DFT results

| crystal | system | theory | result |
|---|---|---|---|
| gaseous RuI(CO)3 | name: tricarbonyliodoruthenium | ωB97X-D3(BJ) | zero-point energy 0.702 eV; lowest harmonic vibrational wavenumber 42 cm-1; highest harmonic frequency 2248 cm-1 |
| gaseous WSCl4⁺ | doublet, cation of: tetrachlorosulfidotungsten | ωB97X-D3(BJ) | zero-point energy 0.196 eV; lowest harmonic vibrational wavenumber 71 cm-1; highest harmonic frequency 477 cm-1 |
| gaseous In(dmae) | name: (2-dimethylaminoethoxo)indium | ωB97X-D3(BJ) | zero-point energy 3.938 eV |
| gaseous C2F5Cl | name: chloropentafluoroethane | ωB97X-D3(BJ) | zero-point energy 0.758 eV; lowest harmonic vibrational wavenumber 71 cm-1; highest harmonic frequency 1373 cm-1 |
| gaseous GeMe3(NCO) | name: (isocyanato)trimethylgermane | ωB97X-D3(BJ) | zero-point energy 3.378 eV |
| gaseous AlBr3(SMe2) | name: tribromo(dimethyl sulfide)aluminium | ωB97X-D3(BJ) | zero-point energy 2.244 eV |
| gaseous CBrI2⁻ | singlet, anion of: bromodiiodomethyl radical | ωB97X-D3(BJ) | zero-point energy 0.114 eV |
| gaseous IrCp(CO)(NH3) | name: ammine(carbonyl)(cyclopentadienyl)iridium | ωB97X-D3(BJ) | zero-point energy 3.606 eV |
| gaseous Fe(PF3)2 | name: bis(trifluorophosphine)iron | ωB97X-D3(BJ) | zero-point energy 0.569 eV |
| gaseous Rh(SiH3) | name: (silyl)rhodium | ωB97X-D3(BJ) | zero-point energy 0.654 eV; lowest harmonic vibrational wavenumber 331 cm-1; highest harmonic frequency 2188 cm-1 |
| gaseous Ru(MeCp)(dmpd)⁺ | doublet, cation of: (2,4-dimethylpentadienyl)(methylcyclopentadienyl)ruthenium | ωB97X-D3(BJ) | zero-point energy 7.532 eV |
| gaseous InMe3(CO)⁺ | doublet, cation of: carbonyltrimethylindium | ωB97X-D3(BJ) | zero-point energy 3.042 eV |